Computed values

formula, space group, system, functional, remark, result
amorphous AlOF, -, "reaction Al(CH3)2* + F* + Al(CH3)3(g) → Al(CH3)3* + AlF(CH3)2(g) at a top Al atom (originally bonded to 4 F and 2 O), reconstructed surface, 1.39 nm² cell", HSE06-D3(BJ)//r2SCAN+rVV10, not checked against measurements; a state may be metastable; one site of one small amorphous model, reaction energy of the ligand's uptake 1.71 eV
Ta, Im-3m, "free-standing 0.46 nm diameter [100] nanowire, 3 atoms per repeat", r2SCAN meta-GGA, "this method missed its lab check on elements' work functions; magnetic here, unlike the bulk, perhaps spuriously", work function 3.72 eV
clean Mo(110) surface, -, "reaction Hf(OtBu)4 → Hf(OtBu)3* + OtBu* (Hf(OtBu)4 = tetrakis(tert-butoxo)hafnium), supercell area of 1.54 nm²", r2SCAN+rVV10, this method missed its lab check on barriers, activation barrier (from the adsorbed state) 0.44 eV; transition-state energy (relative to the separated reactants) -2.79 eV
vacancy on an O site in an W(110)/a-HfO2/W(110) stack enriched by 6.2 O atoms per square nanometre, -, "interface 1, a-HfO2 side, 4.0 Å from the electrode's surface plane, site bonded to 4 Hf, 8.8×10¹³ /cm²", HSE06 hybrid DFT, one site in one model; only metastable here; includes a wider rearrangement of the stack; not checked against measurements, formation energy at the electrode's Fermi level (against O2 molecules) 6.21 eV; scavenging energy to move this site's O into the electrode (negative if favourable) (between the electrode's inner atoms) 6.79 eV; energy to move this site's O to the nearer interface (negative if favourable) 2.47 eV
gas-phase reaction CH3CH2SH + Si(OCH3)(OSiH3)3 → Si(OH)(OSiH3)3 + CH3CH2SCH3, -, second reactant: a molecular model of a methoxy group; surface modeled: silica, PBE0-D3(BJ)//ωB97X-D3(BJ), not checked against measurements, reaction enthalpy at 298 K -45.7 kJ/mol
"Cl-covered Si0.5Ge0.5(001)-2×1, strained to the lattice of Si (−2.0%)", -, "reaction SiH4(g) + Cl* → H* + SiH3Cl(g) (exchange with a surface group; the two bonds swap partners) at a surface Si atom, 2.36 nm² cell", transition-state theory on ωB97M-V//r2SCAN+rVV10 with a CCSD(T) cluster correction, not checked against measurements; one random arrangement of the alloy, "log10 of the rate of crossing the barrier in s⁻¹ (from the gas at 1 Torr, per free site, 400 °C) -8.8; log10 of the rate of crossing the barrier in s⁻¹ (from the gas at 1 Torr, per free site, 600 °C) -6.1; log10 of the rate of crossing the barrier in s⁻¹ (from the gas at 1 Torr, per free site, 800 °C) -4.3; log10 of the rate of crossing the barrier in s⁻¹ (from the gas at 1 Torr, per free site, 1000 °C) -3.0"
bare monoclinic HfO2(001), -, "ordered monolayer of the phosphonic acid C10H6F17O3P (R-PO(OH)2 → RPO3H* + H*, R = 1H,1H,2H,2H-perfluorodecyl, H* on a surface anion)", r2SCAN+rVV10 on rev-vdW-DF2 geometries, "not checked against measurements; a small difference, which magnifies errors; at one density or more, protons moved, so the layer isn't quite the equation's product; at one density or more, includes a rearrangement of the surface; at one density or more, the reference surface relaxed to a lower form", "reaction energy per added molecule (on going from 1.90 to 2.53 per nm², negative if favourable) -4.3 eV"
"polar orthorhombic (Pca21) ZrO2 with Ce on 12.5% of the cation sites, with the dopants clustered on neighbouring sites", -, "stress-free, Zr28Ce4O64 cell, single domain, axis 1 the long one and 3 along the polarization as counted from fluorite", HSE06 hybrid DFT, not checked against measurements, elastic constant C44 83 GPa; elastic constant C55 71 GPa; elastic constant C66 106 GPa
Al7 B1 N8, No. 8, "C dopant on a B site, alloy with ordered site occupancies", DD-RSH-CAM, this method missed its lab check on levels, emission width at 300 K (hole capture at charge 0) 0.75 eV
non-crystalline InGaZnO4 formed by cooling at 270 kelvin per picosecond, -, "O atom (bonded to 2 In and 1 Ga; 3.80 Å from the defect) at an O vacancy (charge 0; the missing O was bonded to 2 In and 1 Ga; nearest metals In at 1.7 Å, In at 1.8 Å, Ga at 2.4 Å, Ga at 3.5 Å and In at 3.7 Å)", r2SCAN meta-GGA, "such values missed their lab check; a learned potential made the glass; includes a lasting rearrangement of the glass; the sign means little, as η is near 1", quadrupole coupling C_Q of ¹⁷O 5.07 MHz; field-gradient asymmetry η 0.94
a-Si3N4 surface at coverages of 4.3 nm⁻² for NH2 and 4.3 nm⁻² for NH, -, "reacted benzaldehyde (inserted into a surface Si-N bond), adsorbed at a surface density of 0.86 × 10¹⁴ per cm²", r2SCAN on r2SCAN+rVV10 geometries, "one small patch, and a learned potential made the glass; the surface is metastable, as it has a lower form; other products may be lower", shift of the vacuum level by the adsorbate (relative to the adsorbate-free surface) -0.26 eV
the aqueous cleavage of the Ge-H bond of GeH(GeH3)2-H (a cluster model of germanium) by NH3, -, "3 further explicit waters, etchant at 1 mol/L, an alternative to the lowest path found, direct path with no adduct", LC-ωPBE-D3(BJ)/SMD//B3LYP-D4, this method missed its lab check; ωB97M-V's barriers for Ge and SiGe are far above those from measured etch rates, Gibbs energy barrier at 25 °C (largest rise from the reactants or any minimum reached first) 175.1 kJ/mol